- amorphous InGaZnO4 (cooled at 3 K/ps), Ga atom (with a share of the trapped electrons; neighbours O at 1.82, 1.84 and 1.86 Å; nearest metal Ga at 2.37 Å; 1.73 Å from the defect) at an O vacancy (charge 0; the missing O was bonded to 3 Ga; nearest metals Ga at 1.7 Å, Ga at 1.9 Å, Ga at 2.4 Å, Ga at 2.8 Å and Zn at 3.3 Å): HSE06 ΔSCF on r²SCAN geometries (remark: not checked against measurements; a learned potential made the glass) Ga 2p binding energy relative to the average for gallium in the defect-free film -0.54 eV